Q: What does transition-state theory on optB88-vdW//r2SCAN+rVV10 (no better than guessing on published processes) give for the initial uptake of pentakis(dimethylamido)tantalum after the inhibitor bis(dimethylamino)dimethylsilane (100 Pa; a layer with a one-molecule gap in each cell wherever it stays) on bare Ru(0001) versus amorphous SiO2 with 4.1 OH per nm² (precursor at 10 Pa) (remark: r2SCAN+rVV10 missed its lab check on sticking probabilities; first steps on ideal surfaces, not a film's selectivity; one patch of a glass that a learned potential made; the slab has a lower form; this approach missed its lab check on selectivity; uptake on Ru(0001) may be too high; uptake on SiO2 may be too high)?
A: The log10 of the Ru(0001)/SiO2 uptake rate ratio at 150 °C is -0.1, the log10 of the Ru(0001)/SiO2 uptake rate ratio at 250 °C is -1.4 and the log10 of the Ru(0001)/SiO2 uptake rate ratio at 350 °C is -2.6.